At the r2SCAN shifted to the HSE06 gap level, orthorhombic LiP [P212121] shows a refractive index along the a axis at 589 nm of 3.72, a real part of the refractive index for E ∥ b at 589 nm of 3.52 and a c-axis refractive index at 589 nm of 3.42. At the r2SCAN level, orthorhombic Ag4LaY [Cmmm] shows a ratio of absorption cross-section to particle volume for a small sphere suspended in water at wavelengths of 400 to 700 nm of 23 μm²/μm³ and a ratio of absorption cross-section to particle volume for a small sphere suspended in water at wavelengths of 700 to 1350 nm of 6.1 μm²/μm³. At the r2SCAN+U shifted to the HSE06 gap level, monoclinic Ca4FeGa3O10 [P21/c] shows a refractive index n (λ → ∞) of 1.89, a high-frequency dielectric constant ε∞ of 3.58, a real part of the complex refractive index at 589 nm of 1.93, a long-wavelength birefringence of 0.022, a birefringence (λ = 589 nm) of 0.028 and an Abbe number (νd) of 29. At the r2SCAN+rVV10 level, trigonal BiInSr [P3m1] shows a cell volume per atom of 34.4 A^3/atom. At the r2SCAN+U shifted to the HSE06 gap level, NiRuF5 [C2/c] shows a refractive index n (λ → ∞) of 1.64, a high-frequency dielectric constant ε∞ of 2.67, a real part of the complex refractive index at 589 nm of 1.67, a long-wavelength birefringence of 0.015, a birefringence (λ = 589 nm) of 0.030 and an E_onset (direct absorption, α = 1/μm) of 3.39 eV. According to r2SCAN, Y12Co5Sb [Immm] has a C44 of 29.5 GPa, a C55 of 33.2 GPa and a C66 of 28.3 GPa. According to r2SCAN shifted to the HSE06 gap, dolomite-type C2MgO6Sr has a refractive index perpendicular to the c axis at 589 nm of 1.69 and a c-axis refractive index at 589 nm of 1.52. At the r2SCAN level, Ca3Rh [P63/m] shows an incompressibility of 27 GPa. According to r2SCAN, monoclinic Cr2Ni6Pd [C2/m] has a mean Cr Bader volume of 9.8 Å³, a mean Ni Bader volume of 11.4 Å³ and a mean Pd Bader volume of 15.2 Å³. According to r2SCAN+rVV10, triclinic C4H8N16O2 [P-1] has a minimum H–N interatomic distance of 1.02 Å, a minimum C–H interatomic distance of 1.08 Å, a shortest N–N distance of 1.28 Å, a minimum O–N interatomic distance of 1.28 Å and a minimum C–N interatomic distance of 1.31 Å. At the r2SCAN level, hexagonal C2GaHf4Sn [P-6m2] shows a bare conduction-electron plasma energy Ep of 4.25 eV, a smallest principal Drude plasma energy ħω_p of 3.19 eV, a lowest plasmon excitation energy of 17.95 eV, a plasmonic quality factor −ε1/ε2 at 633 nm of 0.04, a solar absorptance at zero transmittance of 46 % and a visible light transmittance of a 10 nm film of 29 %. According to r2SCAN, cubic CrGaRuTi [F-43m] has a DOS(EF) of 0.040 per eV per atom. At the r2SCAN level, hexagonal AgInZr [P-6m2] shows a worst-axis ρ0λ of 54.2 ×10⁻¹⁶ Ω m². According to r2SCAN, Sr2RhAg [Amm2] has a DOS(EF) of 0.26 per eV per atom. According to r2SCAN, YTaCo2Sb2 [Pmn21] has a shear modulus G of 75.4 GPa, a modulus of elasticity in tension of 189 GPa, a transverse contraction ratio of 0.25, a D_calc of 9.20 g cm⁻³, a bulk modulus B of 126 GPa and a universal anisotropy index A^U of 0.30. According to r2SCAN, the 119Sn Mössbauer spectrum of orthorhombic RuSn2Y [Cmcm] has an isomer shift at Sn nuclei (CaSnO3 or SnO2 standard) of 1.68 mm/s, a quadrupole splitting (QS) at the Sn site of -1.29 mm/s, a principal component of the electric field gradient at the tin site of 15.4 ×10²¹ V/m² and a Sn quadrupolar asymmetry parameter ηQ of 0.27.